Computed values

ωB97M-V (PySCF, def2-TZVPD) gives H3CH2Si–NH2 bond insertion by CF(OH) a well depth of the reactant complex of -58.94 kJ mol⁻¹. CCSD(T) at the basis limit gives the insertion of SiH(NH2) into H3Si-Br a well depth of the reactant complex of 8.53 kJ mol⁻¹, a barrier to insertion of 24.84 kJ mol⁻¹ and an energy change of the reaction of -167.24 kJ mol⁻¹. ωB97M-V (PySCF, basis: def2-QZVPPD) gives the insertion of CH(NH2) into FH2Si-Cl a well depth of the reactant complex of 3.00 kJ mol⁻¹. ωB97M-V (PySCF, def2-TZVPD) gives H3Si–NH2 bond insertion by SiH2 a well depth of the reactant complex of 96.21 kJ mol⁻¹. MP2 (PySCF) gives H3Si–SH bond insertion by Al(NH2) a well depth of the reactant complex of 11.39 kJ mol⁻¹. CCSD(T) at the basis limit gives the insertion of AlBr into H3Si-Cl a well depth of the reactant complex of 12.23 kJ mol⁻¹, a barrier to insertion of 71.35 kJ mol⁻¹ and an energy change of the reaction of -136.78 kJ mol⁻¹. CCSD(T) at the basis limit gives the insertion of AlH into H3Ge-OH a well depth of the reactant complex of 57.09 kJ mol⁻¹, a barrier to insertion of -27.01 kJ mol⁻¹ and an energy change of the reaction of -261.15 kJ mol⁻¹. CCSD(T) at the basis limit predicts that H3CH2Si–OH bond insertion by GaH has a well depth of the reactant complex of 29.17 kJ mol⁻¹, a barrier to insertion of 75.98 kJ mol⁻¹ and an energy change of the reaction of -45.03 kJ mol⁻¹.